formula & symmetry & system & functional & remark & result & experiment \\
\hline
LuMgNO & P4/mmm & - & GGA-PBEsol & - & single-crystal elastic constant C13 88.12 GPa; single-crystal elastic constant C33 373.4 GPa; single-crystal elastic constant C44 132.2 GPa; ν (Hill average) 0.190; vL (polycrystal) 6.491 km s⁻¹; vt (polycrystal) 4.016 km s⁻¹ & - \\
cubic boron arsenide & F4̄3m & (110) biaxial strain, ε∥ = +2%, ε⊥ = 0 & DFT-LDA & - & energy difference ΔE with respect to the unstrained lattice 12.25 meV per atom; average in-plane normal stress (+ tensile, − compressive) 7.194 GPa & - \\
PbSnSi₂S₆ & P312 & - & DFT-LDA & without LO-TO splitting & highest-frequency Γ mode without LO–TO splitting 556 cm^-1 & - \\
Zn₂ZrY & Fm3̄m & - & rev-vdW-DF2 & - & minimum optical phonon frequency ω_min at the Γ point (imaginary modes negative) 126.6 cm^-1 & - \\
Sc2Ru3Sn & Cmmm & - & r²SCAN & - & density of states N(E) averaged over approximately EF ± 0.2 eV 0.634 states/eV per atom; direction-averaged Drude plasma frequency 4.862 eV; orientationally averaged ρλ figure of merit 11.73 10⁻¹⁶ Ω m² & - \\
Nb2Al3 & P4/m & - & HISS+SOC & - & calculated band gap 0.00 eV & - \\
InZrSc₂ & P4/mmm & (001) in-plane biaxial strain of +1% & DFT-LDA & - & density of states N(E) averaged over approximately EF ± 0.2 eV 0.989 states/eV per atom; mean Fermi velocity ⟨vF⟩ 2.814 10⁵ m/s; energy difference ΔE with respect to the unstrained lattice 0.562 meV per atom; average in-plane normal stress (+ tensile, − compressive) 0.628 GPa & - \\
PtCu6Zn & P4/mmm & - & GGA-PBEsol & - & ΔEf -0.11 eV per atom & - \\
ordered Nb₀.₅Ta₀.₅ & Cmmm & - & GGA-PBEsol & - & density of states N(E) averaged over approximately EF ± 0.2 eV 1.404 states/eV per atom; mean Fermi velocity ⟨vF⟩ 5.393 10⁵ m/s; direction-averaged Drude plasma frequency 8.831 eV; orientationally averaged ρλ figure of merit 4.155 10⁻¹⁶ Ω m² & - \\
Cd₃Mg₂S₃Se₂ & R3m & (0001) in-plane biaxial strain of -3% & GGA-PBEsol & - & energy difference ΔE with respect to the unstrained lattice 13.33 meV per atom; average in-plane normal stress (+ tensile, − compressive) -2.865 GPa & - \\
Rb3Cr3Se5S & Cm & - & HSE & - & mean atomic volume 24.3 Å^3/atom & - \\
MoNbN & P4/nmm & - & r²SCAN & - & cell parameter a 3.091 Å; unit-cell edge length c 7.797 Å; mass per unit volume 9.045 g/cm3; average nearest-neighbor distance ⟨dNN⟩ 2.169 Å; distance from nitrogen to the closest atom in its first coordination shell 2.152 Å; first-shell N bond distance (max.) 2.277 Å & a = 3.095, c = 7.799 Å \\
ordered In₀.₂Al₀.₈Sb & I4̄m2 & (001) biaxial strain, ε∥ = -2.4%, ε⊥ = 0 & GGA-PBEsol & - & energy difference ΔE with respect to the unstrained lattice 13.31 meV per atom; average in-plane normal stress (+ tensile, − compressive) -3.102 GPa & - \\
InTa₃ & P4/mmm & uniaxial strain ∥ [001]: +2.4% & rMS-RPBEl & - & density of states N(E) averaged over approximately EF ± 0.2 eV 0.530 states/eV per atom; mean Fermi velocity ⟨vF⟩ 3.909 10⁵ m/s; energy difference ΔE with respect to the unstrained lattice 4.168 meV per atom; uniaxial stress σ (positive in tension) 3.049 GPa & - \\
Cd₄CsP₂As & P4/mmm & - & SCAN0 & - & calculated band gap 1.86 eV & - \\
SrAl2S4 & I422 & - & r2SCAN+D3(BJ)-ATM & - & minimum optical phonon frequency ω_min at the Γ point (imaginary modes negative) 63.77 cm^-1; mean electronic dielectric constant ε∞ 4.287; long-wavelength refractive index n∞ averaged over polarisation directions 2.071; birefringence (ne − no) 0.104 & - \\